Simulation summary

When Ba3Sr2Nb4O15 (P3m1) is calculated with HSE06 (remark: doubtful: the cell and its end members may not have kept one structure), the Ba5Nb4O15–Sr5Nb4O15 mixing energy (P-3m1 endmembers as reference) is 8.984 meV per atom.
We ran PBEsol on BaSr4Nb4O15 (P3m1) (remark: doubtful: the cell and its end members may not have kept one structure) and found that its Ba5Nb4O15–Sr5Nb4O15 mixing energy (P-3m1 endmembers as reference) is -0.918 meV per atom.